First-principles data

We ran r2SCAN with HSE06 band edges on Tm replacing Ba in BaZn2O3 (Immm) (remark: 4f levels left out) and found that its donor ionization energy (0/+) is 0.01 eV.
We ran DFT-r2SCAN on a neutral missing S atom in Sr2Cu2ZnO2S2 (I4/mmm) (sulfur chemical potential at its upper limit) and found that its energy of formation is 3.1 eV.
We ran r2SCAN with HSE06 band edges on Ag2MgSiSe3S (Cm) and found that its p-type pinning energy E_pin(p) − E_VBM is 0.14 eV and its depth of the n-type pinning level below EC is 0.87 eV.
We ran DFT-r2SCAN on the (001) surface of Sr4In2N (I41/amd) (ending in In over Sr) and found that its work function is 3.1 eV.